Calculated properties

Crystal, Symmetry, Theory, Remark, Highest zone-center phonon frequency [cm⁻¹]
Sr2NiAu, P63/mmc, GGA-PBEsol, without LO-TO splitting, 197